compound & symmetry & system & method & result \\
\hline
Mg2C & Fm-3m & (001) biaxial strain, ε = +1.5% & GGA-PBEsol & calculated smallest direct gap 1.248 eV \\
Ba2Mg2Se3S & Pmm2 & - & PET-MAD-S 1.6 (machine-learned potential) & bulk modulus 46 GPa \\